Computed values

Formula & Space group & Case & Theory & Remark & Result & measured \\
\hline
Mg3Zn5S6Se2 & P3m1 & - & HSE06 & - & calculated band gap 2.83 eV & - \\
Sc2Se3 & Fddd & -1.5% uniaxial strain along [001] & MACE-MPA-0 (machine-learned potential) & - & energy relative to the unstrained cell 1.524 meV/atom; uniaxial stress, positive in tension -1.339 GPa & - \\
K2CaPbCl6 & Fm-3m & - & r2SCAN & doubtful & mean electron effective mass 0.71 electron masses & - \\
Al4Fe7Sn & #164 & - & HSE06 & - & density of states within about 0.4 eV of the Fermi level 0.275 states/eV per atom; spin polarisation near the Fermi level -36.31 %; largest spin moment on one atom 3.021 μB & - \\
Ga2MnO8Sb & #65 & P = 15 GPa & HSE06 & - & largest spin moment on one atom 2.532 μB & - \\
α-BaCu2Se2 & - & (001) in-plane biaxial strain of +2.4%, no out-of-plane cell relaxation & PBEsol & - & mean electron effective mass 0.11 electron masses & - \\
AlMg2Sc & #139 & - & r2SCAN & - & density of states within about 0.2 eV of the Fermi level 0.566 states/eV per atom & - \\
HgIn4P4Te & R3m & - & HSE06 & - & calculated smallest direct gap 0.352 eV & - \\
Nb2Se8WZr & #25 & - & HSE06+D3(BJ) & doubtful: it includes the strain energy of another functional's geometry & formation energy -0.91 eV per atom & - \\
LaRhNiSnSb & P4/nmm & -1% biaxial strain in the (100) plane & r2SCAN & - & lattice constant c 10.39 Å; density 8.794 g/cm³; mean distance to the nearest neighbour 2.689 Å; shortest distance from La to its first shell of neighbours 3.335 Å; longest distance from La to its first shell of neighbours 3.449 Å; strain normal to the (100) plane 0.864 % & - \\
Al2CoCu2Ir & #12 & - & rMS-RPBEl & - & calculated band gap 0.00 eV & - \\
HgWO4 & I41/a & - & BEEF-vdW & - & calculated band gap 1.90 eV & - \\
MgNbFeAl & F-43m & on the lattice of MgNbRuAl & PBEsol & - & mean distance to the nearest neighbour 2.708 Å; mean distance from the Fe site to its 8 nearest neighbours 2.708 Å & - \\
L12 AuCu3 & - & - & r2SCAN & - & density of states within about 0.2 eV of the Fermi level 0.279 states/eV per atom; shear modulus (Hill average) 53.69 GPa; Young's modulus (Hill average) 145.0 GPa; elastic constant C11 205.9 GPa; elastic constant C12 138.9 GPa; elastic constant C44 73.63 GPa & C11 = 190.7 GPa (single crystal), C12 = 138.3 GPa (single crystal), C44 = 66.3 GPa (fcc, single crystal, ordered); AuCu3 (fcc, Fm-3m): Young's modulus = 114.74 GPa (polycrystal) \\
Li2CaAg2Sb2 & R-3m & - & PET-OMAD-S (machine-learned potential) & - & lowest optical phonon at the zone centre (negative if imaginary) 44.40 cm⁻¹ & - \\
FeGe2MnZr & #119 & - & PBEsol & - & net magnetic moment 0.72 μB per atom & - \\
Al5As2Bi2N & #160 & - & HSE06 & - & formation energy -0.13 eV per atom & - \\
AgNbO4Zn & #82 & - & PBEsol & - & volume 16.1 Å³ per atom & - \\
Co2Hf4NiPd & #25 & - & r2SCAN & - & formation energy -0.45 eV per atom & - \\
AuCu3Sn4 & #164 & - & SCAN & doubtful: it includes the strain energy of another functional's geometry & formation energy -0.10 eV per atom & - \\
Mg4RhCd2Ag & R-3m & - & r2SCAN & - & density 6.123 g/cm³; mean distance to the nearest neighbour 2.787 Å; lattice constant a 4.668 Å; lattice constant c 22.98 Å; mean distance from the Cd site to its 14 nearest neighbours 3.053 Å & - \\
GaSeTeTl & #160 & - & HSE06+D3(BJ) & - & formation energy -0.28 eV per atom & - \\
Pt3SSe2Te3 & #156 & - & r2SCAN+rVV10 & - & lattice constant a 3.870 Å; lattice constant c 15.78 Å; density 9.398 g/cm³; mean distance to the nearest neighbour 2.582 Å & - \\
O8Pb4RuTi & #65 & - & MACE-MPA-0 (machine-learned potential) & - & formation energy -1.59 eV per atom & - \\
Co6P4Zr & #187 & (10-10) biaxial strain, ε = +1.2% & r2SCAN & - & lattice constant c 3.489 Å; density 7.513 g/cm³; mean distance to the nearest neighbour 2.237 Å; shortest distance from P to its first shell of neighbours 2.155 Å; longest distance from P to its first shell of neighbours 2.346 Å; strain normal to the (10-10) plane -0.924 % & - \\
C2Hf7N2Ti & #25 & - & PBEsol & - & volume 15.1 Å³ per atom & - \\
Br2Cl2H2LiRb & #5 & +1.2% [010] uniaxial strain & r2SCAN & - & mean electron effective mass 0.44 electron masses & - \\
EuFCl & P4/nmm & +1% uniaxial strain along [001] & TASK & - & net magnetic moment 2.33 μB per atom & - \\
ordered HgS0.5Se0.5 & #141 & - & LDA & - & density of states within about 0.2 eV of the Fermi level 0.517 states/eV per atom & - \\
Al2AsGaInP3 & #6 & - & PBEsol & - & hole mass (harmonic mean over directions) 0.287 m_e & - \\
Ge2MnNiSr & #22 & ordered, space group F222 & r2SCAN & - & volume 18.9 Å³ per atom & - \\
AsS2 & #12 & -1% [010] uniaxial strain & HSE06+D3 & - & lattice constant a 12.31 Å; lattice constant b 3.636 Å; lattice constant c 6.838 Å; density 3.303 g/cm³; mean distance to the nearest neighbour 2.163 Å; shortest distance from S to its first shell of neighbours 2.051 Å & - \\